HSE06+D3 predicts that GeH4 (I-43m) has a theoretical bandgap energy of 7.60 eV.
r2SCAN gives BiSbO4 (#141) a Debye temperature from elastic constants of 309.0 K.